Computed values

At the SCAN level, the (100) Pb5CdS6 surface in C2/m, No. 12 (t_film = 10.1 Å) shows a calculated band gap of 1.2 eV.
According to DFT-PBEsol, the (0001) CoPt2Al4 surface in R-3m, No. 166 (t_film = 13.5 Å) has a calculated band gap of 0.0 eV.
According to DD-r2SCANH, PbInGaO4 in Imma, No. 74 has a calculated band gap of 3.0 eV.
At the DFT-HSE06 level, the (10-11) surface of IrCo in R-3m (9.1 Å film) shows a calculated band gap of 0.0 eV.
At the DFT-HSE06 level, Zr2Mo3Ge4 in P2_1/c, No. 14 shows a calculated band gap of 0.0 eV.
According to DFT-HSE06, a slab model of the (100) surface of Fe2Pd3Ni (thickness ≈ 12 Å, indexed as {112} in the underlying tetragonal cell, Ru substituted for the outermost Fe) has a calculated band gap of 0.0 eV.
At the DFT-HSE06 level, the (11-20) MgSc4PdCu2 surface in R-3m, No. 166 (t_film = 9.3 Å) shows a calculated band gap of 0.0 eV.
At the DFT-HSE06 level, a (11-20) film of Pd2AsTe (about 8 Å thick) shows a calculated band gap of 0.0 eV.
At the DFT-HSE06 level, Ca2CoNaN in P4/mmm, No. 123 shows a calculated band gap of 0.0 eV.
According to HISS, the (11-20) CoPt2Ni surface in R-3m, No. 166 (t_film = 4.0 Å) has a calculated band gap of 0.0 eV.
According to HSE06@PBE, MgPbSSe in P-6m2 has a calculated band gap of 1.2 eV.
According to DFT-r2SCAN, the (100) HgP2 surface in Pna2_1, No. 33 (t_film = 14.7 Å) has a calculated band gap of 1.4 eV.
At the HISS level, FrLiMgTe2 in I-4m2, No. 119 shows a calculated band gap of 3.4 eV.
At the DFT-HSE06 level, the (110) Ti2NbSn surface in Ama2, No. 40 (t_film = 10.7 Å) shows a calculated band gap of 0.0 eV.
According to DFT-PBEsol, Mg8Bi in I4/mmm, No. 139 has a calculated band gap of 0.0 eV.
At the DFT-r2SCAN level, Hf2CuAuZn8 in Immm shows a calculated band gap of 0.0 eV.